Rb4Pd2SeS3 [Cm] was studied in r2SCAN meta-GGA, where its density ρ equals 4.444 g cm⁻³, its average nearest-neighbor distance equals 2.799 Å, its cell length a equals 8.313 Å, its cell parameter along the b axis equals 9.925 Å, its c-axis lattice parameter equals 7.380 Å and its conventional unit cell angle β equals 116.4 °.